Simulation summary

Task: estimate the r2SCAN+rVV10 result for a 2D slab of monoclinic ordered Sb₂S₁.₅Te₁.₅ in Cm (thickness of 2 layers).
Answer: E_vac − E_CBM 4.59 eV